Computed values

Compound	Space group	Theory	Remark	Highest phonon wavenumber at q = 0 (without LO–TO splitting) [cm⁻¹]
Rh-Au-Al compound Rh<sub>3</sub>AuAl<sub>4</sub>	P4/mmm	PET-OMat-S (machine-learned potential)	without LO-TO splitting	374